According to RPA@r2SCAN on r2SCAN+rVV10 geometries, wurtzite ZnS (stress-free, uniform polarization reversal through the layered hexagonal structure) (remark: not checked against measurements) has a switching barrier of 323.7 meV per formula unit. At the r2SCAN level, polar orthorhombic (Pca21) HfO2 with Lu on 6.25% of the cation sites and compensating vacancies on 1.56% of the O sites ((111) film at -2% biaxial strain, one quasi-random Hf30Lu2O63 cell, uniform polarization reversal with the polar and spacer layers swapping roles) (remark: not checked against measurements) shows a switching barrier of 60.7 meV per formula unit, an energy of the reversed state relative to the start, with the dopants left in place of 15.7 meV per formula unit and a spontaneous polarization (half the charge switched along c) of 52.1 μC/cm². According to r2SCAN, polar orthorhombic (Pca21) ZrO2 with Ti on 12.5% of the cation sites ((001) film at 0% biaxial strain, one quasi-random Zr28Ti4O64 cell, lowest unconstrained path found for polarization reversal in 32 formula units) (remark: not checked against measurements) has a switching barrier of 12.0 meV per formula unit. According to LDA, wurtzite AlN with 12.5% Ga and 12.5% Y on the cation sublattice (zero stress, one Al36Ga6Y6N48 SQS supercell, best unconstrained minimum-energy path found for switching 48 f.u.) (remark: not checked against measurements) has a switching barrier of 74.1 meV per formula unit.